Calculated properties

compound  symmetry  case  method  result
VTaO4  P2_1/c  -  GAM  net magnetic moment μ 0.33 μB per atom
Ti2SiAs3  P-4m2  Hf substituting for Ti, 1 in 8  mBEEF  near-Fermi-level density of states (DOS, window half-width ≈ 0.4 eV) 0.320 states/eV per atom
SmB2C2(101) slab  P4/mbm  film 7.6 angstroms in thickness  PET-OMat-S (machine-learned potential)  γ_surf 1.83 J/m2
Ba3Ga5  P6_3/mmc  -  DFT (PBEsol)  near-Fermi-level density of states (DOS, window half-width ≈ 0.4 eV) 0.451 states/eV per atom